Calculated properties

Compound & Symmetry & Theory & Magnetic moment per atom [Bohr magnetons per atom] \\
\hline
MgCoMn3O8 & C2/m, #12 & r2SCAN+U & 0.62 \\
BaLaCoO4 & Cm, #8 & r2SCAN+U & 0.29 \\
CaAg2MnBr6 & R-3, #148 & r2SCAN+U+rVV10 & 0.00 \\
RbNpCl4 & C2/c, #15 & r2SCAN+rVV10 & 0.67 \\